InAl$_{2}$Sb$_{3}$(11$\bar{2}$0) [P3m1, #156] (film thickness 6.7 Å) was studied in DFT-LDA, where its E$_{vac}$ − E$_{CBM}$ equals 4.72 eV.